Computed values

When monoclinic Ga<sub>2</sub>Cu<sub>4</sub>Pt<sub>5</sub>Ni in C2/m, No. 12 (under 12 GPa) is calculated with MACE-MPA-0 (machine-learned potential) (remark: without LO-TO splitting), the highest Γ-point phonon frequency is 258 cm-1.